HISS gives ZnGe4O9 in #5 (remark: doubtful) a hole effective mass (harmonic mean over directions) of 2.980 m_0. DFT (PBEsol) predicts that Al2In2PAsSb2 in #42 (remark: doubtful: the gap is so narrow that the bands may be inverted) has a hole effective mass (harmonic mean over directions) of 0.084 m_0. DFT (PBEsol) gives CaPb3F8 (calcium lead fluoride) in #221 (remark: doubtful) a hole effective mass (harmonic mean over directions) of 2.399 m_0. DFT (PBEsol) gives BaYSe2F in P4/mmm a hole effective mass (harmonic mean over directions) of 0.421 m_0, a Hill-averaged shear modulus G_H of 33.04 GPa, an aggregate Young's modulus Y (VRH) of 83.83 GPa, an elastic stiffness c11 of 128.5 GPa and an elastic stiffness c12 of 29.73 GPa. DFT-LDA gives BaSrCdAs2 (barium strontium cadmium arsenide) in #36 a hole effective mass (harmonic mean over directions) of 0.213 m_0. r2SCAN meta-GGA gives SnSi2Ge3N8 in #6 a hole effective mass (harmonic mean over directions) of 1.427 m_0, a highest zone-center phonon frequency of the computed cell of 1009 cm⁻¹ and an energy of mixing ΔE_mix (reference states: SnSi5N8 and SnGe5N8, both in space group Pm) of -2.970 meV atom⁻¹. AM05 predicts that Rb2Li2ThO4 (rubidium lithium thorium oxide) in #12 (remark: doubtful) has a hole effective mass (harmonic mean over directions) of 3.191 m_0. HSE06 hybrid DFT predicts that K4PdPtS4 (potassium palladium platinum sulfide) in #8 has a hole effective mass (harmonic mean over directions) of 1.351 m_0, a Hill-averaged shear modulus G_H of 15.18 GPa, an aggregate Young's modulus Y (VRH) of 40.00 GPa, a highest zone-center phonon frequency of the computed cell of 354.6 cm⁻¹, an energy of mixing ΔE_mix (reference states: K2PtS2 and K2PdS2, both in space group Cmc21) of 0.043 meV atom⁻¹ and an isotropic Poisson ratio (VRH) of 0.318.